orthorhombic disilicon dinitride oxide in Cmc2<sub>1</sub>, carbon-on-nitrogen substitution paired with a vacant nitrogen site (C<sub>N</sub>–Va<sub>N</sub>), spin-1/2 center with charge +3 and roughly C1 symmetry by DD-PBE0 on HSE06 geometries => net spin on all the C atoms 0.82 electrons, net spin on all the N atoms 0.08 electrons, net spin on all the O atoms 0.06 electrons, net spin on all the Si atoms 0.04 electrons
4H-silicon carbide, fluorine-on-carbon substitution paired with a vacant silicon site (F<sub>C</sub>–Va<sub>Si</sub>), polytype 4H, defect charge +1, total spin 1, occupying hexagonal silicon and quasicubic carbon lattice sites, point group close to Cs by DD-PBE0 on HSE06 geometries => net spin on all the C atoms 1.87 electrons, net spin on all the F atoms 0.00 electrons, net spin on all the Si atoms 0.12 electrons
α-quartz SiO2 in P3221, C on Si's site next to a vacancy of Si, charge -3, spin 1/2, about C1 symmetry by PBEsol on HSE06 geometries (remark: HSE06, which gave the structure, may spread the hole too far) => net spin on all the C atoms 0.00 electrons, net spin on all the O atoms 0.97 electrons, net spin on all the Si atoms 0.03 electrons
diamond cubic silicon, carbon at a substitutional site paired with antimony at a substitutional site (C<sub>Si</sub>–Sb<sub>Si</sub>), spin-1/2 defect with charge 0 in a roughly C_3v configuration by DD-PBE0 on HSE06 geometries => net spin on all the C atoms 0.26 electrons, net spin on all the Sb atoms 0.13 electrons, net spin on all the Si atoms 0.61 electrons
beta-Si3N4 in P63/m, C on N's site next to C on Si's site, charge 0, spin 1/2, on the N site with 3 Si at a mean 1.73 Å, about Cs symmetry by r²SCAN on HSE06 geometries => net spin on all the C atoms 0.74 electrons, net spin on all the N atoms 0.23 electrons, net spin on all the Si atoms 0.04 electrons
cubic diamond (carbon), magnesium at a substitutional site (Mg<sub>C</sub>), spin-1/2 defect with charge -1 in a roughly C_3v configuration by DD-PBE0 on HSE06 geometries => net spin on all the C atoms 0.94 electrons, net spin on all the Mg atoms 0.06 electrons
monoclinic HZO in Pc, carbon-on-oxygen substitution paired with a vacant oxygen site (C<sub>O</sub>–Va<sub>O</sub>), polar orthorhombic phase, Hf and Zr in alternate (001) planes, charge -1, spin 1/2, on the O site with 1 Hf and 2 Zr at a mean 2.11 Å and the O site with 2 Hf and 2 Zr at a mean 2.19 Å, about C1 symmetry by DD-PBE0 on HSE06 geometries (remark: this charge is never the stable one) => net spin on all the C atoms 0.06 electrons, net spin on all the Hf atoms 0.18 electrons, net spin on all the O atoms 0.28 electrons, net spin on all the Zr atoms 0.48 electrons
zinc-blende SiGe, carbon-on-silicon substitution paired with a vacant silicon site (C<sub>Si</sub>–Va<sub>Si</sub>), ordered alloy, charge state -1, S = 1/2, approximately Cs symmetry by DD-PBE0 on HSE06 geometries (remark: the ground state is unsure; may be spin-contaminated) => net spin on all the C atoms -0.01 electrons, net spin on all the Ge atoms 0.63 electrons, net spin on all the Si atoms 0.38 electrons
monoclinic hafnium oxide in P2<sub>1</sub>/c, carbon-on-oxygen substitution paired with a nitrogen-on-oxygen substitution (C<sub>O</sub>–N<sub>O</sub>), net charge +2, electron spin 1/2, host O sites with 3 bonds to Hf averaging 2.08 Å and 3 averaging 2.08 Å, symmetry close to C1 by DD-PBE0 on HSE06 geometries => net spin on all the C atoms 0.41 electrons, net spin on all the Hf atoms 0.23 electrons, net spin on all the N atoms 0.22 electrons, net spin on all the O atoms 0.14 electrons
β-gallium oxide in C2/m, carbon-on-oxygen substitution paired with a vacant oxygen site (C<sub>O</sub>–Va<sub>O</sub>), defect charge +1, electron spin 1/2, sites O (CN 3, ⟨O–Ga⟩ = 1.91 Å) and O (CN 4, ⟨O–Ga⟩ = 2.01 Å), point symmetry close to Cs by PBEsol on HSE06 geometries (remark: this charge is never the stable one) => net spin on all the C atoms 0.79 electrons, net spin on all the Ga atoms 0.05 electrons, net spin on all the O atoms 0.17 electrons
monoclinic zirconia in P2<sub>1</sub>/c, carbon-on-oxygen substitution (C<sub>O</sub>), -1 charge state, spin-1/2, at the O site with 4 Zr neighbors at an average distance of 2.21 Å, near-C1 symmetry by r²SCAN on HSE06 geometries (remark: this charge is never the stable one) => net spin on all the C atoms 0.68 electrons, net spin on all the O atoms 0.19 electrons, net spin on all the Zr atoms 0.12 electrons